Calculated properties

C49 zirconium disilicide (010) on a hexagonal tungsten carbide (101̄0) substrate; r2SCAN+rVV10; interfacial work of separation 3.95 J m-2; closest atomic contact across the interface 2.18 Å; contact potential difference V_CPD -2.11 eV
monoclinic zinc tungstate (110) on a tetragonal zirconia(001) substrate; r2SCAN+rVV10; interfacial work of separation 1.17 J m-2; closest atomic contact across the interface 1.96 Å; dipole potential step across the interface 0.510 eV